Simulation summary

formula; symmetry; system; functional; remark; highest Γ-point phonon frequency [cm-1]; measured
K5AuBr4; C2/m; -; PET-OMAD-S (machine-learned potential); without LO-TO splitting; 128; -
YNbO4; I4_1/amd; same cell size and shape as YVO4; GGA-PBEsol; without LO-TO splitting; 974; unstrained YNbO4 (M fergusonite (monoclinic), C2/c): highest zone-centre phonon 815 cm⁻¹ (powder, Raman-active modes only, Raman spectroscopy)
TiC; P-6m2; same cell size and shape as TiN; HSE; without LO-TO splitting; 289; -
ordered Cd0.25Zn0.75Se0.75Te0.25; Cm; -; r²SCAN; without LO-TO splitting; 200; -